First-principles data

Calculations on the (111) face of Ra2 Sn1 in Fm-3m (film thickness 4.9 Å) with WC yield an average DOS within approximately ±0.2 eV of the Fermi level of 0.918 states/eV per atom.
Calculations on the (101) surface of Zr2TiZn3 in P4/mmm (9.2 Å film) with LDA yield an average DOS within approximately ±0.2 eV of the Fermi level of 1.104 states/eV per atom.
With r2SCAN+SOC, we obtain for S1 Sc1 Zr1 in P4/nmm an average DOS within approximately ±0.2 eV of the Fermi level of 0.646 states/eV per atom.
Calculations on the (010) face of As1 Mo2 P3 in Cm (film thickness 7.9 Å) with LDA yield an average DOS within approximately ±0.2 eV of the Fermi level of 0.768 states/eV per atom.
Calculations on a (101)-oriented film of samarium orthovanadate (SmVO<sub>4</sub>) (approximately 9 Å thick, with S on the outermost O sites) with PBEsol yield an average DOS within approximately ±0.2 eV of the Fermi level of 1.131 states/eV per atom, a spin polarization near E<sub>F</sub> of 100 % and a largest single-site spin moment (m<sub>max</sub>) of 4.964 Bohr magnetons.
Calculations on the (010) face of Al1 Pt4 Sc2 Si1 in Amm2 (film thickness 8.8 Å) with mBEEF yield an average DOS within approximately ±0.2 eV of the Fermi level of 0.410 states/eV per atom.
With r2SCAN, we obtain for the (11-20) face of Au1 Ba4 Rh2 Zn1 in P-6m2 (film thickness 4.5 Å) an average DOS within approximately ±0.2 eV of the Fermi level of 0.925 states/eV per atom.
Calculations on the (010) face of In1 Ni2 Te1 in Pbcm (film thickness 10.2 Å) with PBEsol yield an average DOS within approximately ±0.2 eV of the Fermi level of 0.637 states/eV per atom.
Calculations on the (010) face of Ca3 Ni2 Sn4 in C2/m (film thickness 6.8 Å) with PBEsol yield an average DOS within approximately ±0.2 eV of the Fermi level of 0.647 states/eV per atom.
With LDA, we obtain for a (110)-oriented film of Co2 Pt1 (~7 Å slab cut parallel to the {100} planes of the cubic parent structure) an average DOS within approximately ±0.2 eV of the Fermi level of 1.153 states/eV per atom, a spin polarization near E<sub>F</sub> of -61.85 % and a largest single-site spin moment (m<sub>max</sub>) of 1.898 Bohr magnetons.
With PBEsol, we obtain for the (110) face of Mg4 Sn3 in Immm (film thickness 7.9 Å) (remark: doubtful) an average DOS within approximately ±0.2 eV of the Fermi level of 0.537 states/eV per atom.
Calculations on Co2 Fe3 Rh1 in P4/mmm with HISS yield an average DOS within approximately ±0.2 eV of the Fermi level of 0.165 states/eV per atom, a spin polarization near E<sub>F</sub> of 18.63 % and a largest single-site spin moment (m<sub>max</sub>) of 3.562 Bohr magnetons.
With HSE06, we obtain for the (110) face of Al3 Co1 Cu2 Hf2 Zr1 in Amm2 (film thickness 5.6 Å) an average DOS within approximately ±0.2 eV of the Fermi level of 0.477 states/eV per atom.
Calculations on the (110) face of Hf3 Pd5 in P4/mmm (film thickness 4.8 Å) with r2SCAN+D3(BJ)-ATM yield an average DOS within approximately ±0.2 eV of the Fermi level of 0.817 states/eV per atom.
Calculations on the (10-10) face of Al6 Sc2 Y1 in P6/mmm (film thickness 20.1 Å) with r2SCAN yield an average DOS within approximately ±0.2 eV of the Fermi level of 0.431 states/eV per atom.
Calculations on the (010) face of Ga2 Ni4 Sr1 Y2 in C2/m (film thickness 8.1 Å) with r2SCAN yield an average DOS within approximately ±0.2 eV of the Fermi level of 0.832 states/eV per atom.
With N12-SX, we obtain for a (001)-oriented film of Ba1 Cu1 Se3 Sn1 (slab thickness of about 9 Å, indexed in the ordered cell, Se atoms nearest the surface replaced with Te) an average DOS within approximately ±0.2 eV of the Fermi level of 0.191 states/eV per atom.
Calculations on the (11-20) face of C1 Ge1 V2 in R3m (film thickness 5.9 Å) with HSE12s yield an average DOS within approximately ±0.2 eV of the Fermi level of 0.397 states/eV per atom.
With PBEsol, we obtain for the (101) face of Br6 Tl2 W1 in I4/m (film thickness 11.7 Å) an average DOS within approximately ±0.2 eV of the Fermi level of 1.123 states/eV per atom.
Calculations on the (110) surface of HfPd2Au in P4/mmm (12.1 Å film) with r2SCAN yield an average DOS within approximately ±0.2 eV of the Fermi level of 0.382 states/eV per atom.
With LDA, we obtain for the (110) face of Ir5 Mg1 Mo4 in P4/mmm (film thickness 7.8 Å) (remark: doubtful) an average DOS within approximately ±0.2 eV of the Fermi level of 0.913 states/eV per atom.
With SOGGA, we obtain for the (100) face of Au1 Nb8 in I4/mmm (film thickness 14.5 Å) an average DOS within approximately ±0.2 eV of the Fermi level of 1.139 states/eV per atom.
Calculations on the (110) face of Hf1 N5 Ti2 Zr2 in I4mm (film thickness 8.9 Å) with N12 yield an average DOS within approximately ±0.2 eV of the Fermi level of 0.438 states/eV per atom.
Calculations on the (110) surface of HfTi2Sb in Cmcm (7.6 Å film) with LDA yield an average DOS within approximately ±0.2 eV of the Fermi level of 1.405 states/eV per atom.